At the rSCAN level, TiNb3Co8Al4 (Pm-3m, cubic) (remark: doubtful: it includes the strain energy of another functional's geometry) shows a formation energy of -0.51 eV atom⁻¹. According to DFT-r2SCAN, Ba2SiS5 (Cm, monoclinic) has a formation energy of -1.57 eV atom⁻¹. According to DFT (LDA), YbRu2Si2 (I4/mmm, tetragonal) (remark: doubtful: it includes the strain energy of another functional's geometry) has a formation energy of -0.83 eV atom⁻¹. At the r2SCAN+D3(BJ)-ATM level, Zr2ScPt3Zn3 (Amm2) shows a formation energy of -0.93 eV atom⁻¹.